Molybdenum diffusion via vacancies in IrO2 (iridium oxide) [No. 136] (replacing iridium, with an iridium-site vacancy as its partner) was studied in optB86b-vdW on r2SCAN geometries (remark: not checked against measurements), where its E_b(solute–vacancy), with E_b > 0 for attraction equals 1.55 eV.